First-principles data

[r2SCAN meta-GGA] Co1 Cs2 F1 S2 (space group P-3m1, No. 164), +2.25% axial strain in the [0001] direction: lowest zone-centre optic mode frequency (negative when imaginary) = 46.23 cm^-1, ⟨ε∞⟩ = 6.736, n_avg (long-wavelength limit, mean over directions) = 2.595
[DFT (PBEsol)] Ge1 O3 Zn1 (space group Amm2, No. 38), +1.6% axial strain in the [010] direction: lowest zone-centre optic mode frequency (negative when imaginary) = 66.41 cm^-1, ⟨ε∞⟩ = 3.449, n_avg (long-wavelength limit, mean over directions) = 1.857